First-principles data

one N atom replacing one O atom in a-InGaZnO₄ at a reduced density of 5.24 g/cm³, at the oxygen site bound to gallium at 1.80 and 1.87 Å and to zinc at 1.95 Å before defect formation by DD-PBE0 (remark: a learned potential made the glass; not checked against measurements, and a related check on crystals missed; a single hole may be bound too weakly; one site in one model) → transition level below conduction band (+1/0) 2.07 eV, transition level below conduction band (0/-1) 1.02 eV, transition level above valence band (+1/0) 1.54 eV, transition level above valence band (0/-1) 2.58 eV